| Crystal | System | Functional | Remark | Result |
|---|---|---|---|---|
| the reaction MoH2Cp2* → MoH2(cyclo[CCHCHCHCH])(Cp)* + H* on Mo(110) precovered with 4.6 NH per nm² | 1.75 nm² cell | rev-vdW-DF2 | this method missed its lab check on clean surfaces' barriers | forward barrier E_a,fwd, referenced to the adsorbed reactant 1.11 eV; transition-state energy relative to the gas-phase reactant -2.74 eV |
| splitting of Si(CH3)2(OH)* into co-products Si(CH3)2* and OH* on the (0001) face of ruthenium | - | r²SCAN+rVV10//rev-vdW-DF2 | the same calculation in rev-vdW-DF2 missed its lab check | forward barrier E_a,fwd, referenced to the adsorbed reactant 0.78 eV |
| the reaction BH2N(C(CH3)(NCH3))(CH3)* → Me-amd* + BH2* on Ir(111) | Me-amd: N,N'-dimethylacetamidinate | rev-vdW-DF2 | this method missed its lab check; a bond is so stretched that an adsorbate may be little more than its pieces; only an estimate, as no saddle converged; further bonds break past the saddle | forward barrier E_a,fwd, referenced to the adsorbed reactant 0.78 eV |
| BH* → B* + H* on Rh(111) | - | optB88-vdW//rev-vdW-DF2 | the same calculation in rev-vdW-DF2 missed its lab check | forward barrier E_a,fwd, referenced to the adsorbed reactant 0.57 eV |
| the reaction NH* → H* + N* on Si-terminated hexagonal MoSi2(10-11) | - | rev-vdW-DF2 | this method missed its lab check | forward barrier E_a,fwd, referenced to the adsorbed reactant 1.39 eV |
| splitting of chemisorbed SiBr3Cl into adsorbed SiBr2Cl and a bromine adatom on Si-terminated C54-type TiSi2(111) | - | optB88-vdW//rev-vdW-DF2 | the same calculation in rev-vdW-DF2 missed its lab check | forward barrier E_a,fwd, referenced to the adsorbed reactant 0.41 eV; transition-state energy relative to the gas-phase reactant -0.18 eV |
| CH3CH2CH2(ads) → CH3CHCH2(ads) + H(ads) on IrAl(110) with mixed Al/Ir termination | - | optB88-vdW//rev-vdW-DF2 | the same calculation in rev-vdW-DF2 missed its lab check | forward barrier E_a,fwd, referenced to the adsorbed reactant 0.66 eV |